[PET-OMat-S+D3(BJ) (machine-learned potential)] Hg₃S₂Se (Cmc2₁) (remark: without LO-TO splitting): highest Γ-point phonon frequency = 270 cm⁻¹
[DFT-PBEsol] ordered Cd₀.₄Zn₀.₆S₀.₂Se₀.₈ (R3m), (11-20) in-plane biaxial strain of -1.5% (remark: without LO-TO splitting): highest Γ-point phonon frequency = 323 cm⁻¹
[MACE-MPA-0 (machine-learned potential)] SrRhGa (P4/nmm), (001) in-plane biaxial strain of -0.75% (remark: without LO-TO splitting): highest Γ-point phonon frequency = 211 cm⁻¹
[N12] ordered Cd₀.₆Hg₀.₄S₀.₈Te₀.₂ (Imm2), at 4 gigapascals (remark: without LO-TO splitting): highest Γ-point phonon frequency = 295 cm⁻¹
[DFT (LDA)] ordered Sr₀.₂₅Ca₀.₇₅S (P4/mmm), uniaxial strain ∥ [110]: +1.5% (remark: without LO-TO splitting): highest Γ-point phonon frequency = 295 cm⁻¹
[rVV10] Mg₃AlGaSe₆ (R3m) (remark: without LO-TO splitting): highest Γ-point phonon frequency = 344 cm⁻¹
[DFT (r2SCAN)] Si4Ge3Sn (Pm) (remark: without LO-TO splitting): highest Γ-point phonon frequency = 478 cm⁻¹
[HSE06+D3(BJ)] 1T-NbSe2 (P-3m1), +1.5% uniaxial strain along [1-100] (remark: without LO-TO splitting): highest Γ-point phonon frequency = 333 cm⁻¹